compound, symmetry, system, functional, result
BaB2C5, "C2, monoclinic", -, DFT (r2SCAN), density 3.46 g/cm³; energy above competing phases 46 meV/atom; cohesive energy 6.79 eV/atom
CsAuSe2, "P4/mbm, tetragonal", -, hybrid DFT (HSE06), computed band gap 1.70 eV
vanadium dioxyfluoride (VO2F), "Cc, monoclinic", nonmagnetic calculation, r2SCAN+rVV10, energy of formation -2.62 eV per atom
TaWO5(ClO2), P-1, -, r2SCAN+rVV10, static permittivity 28.2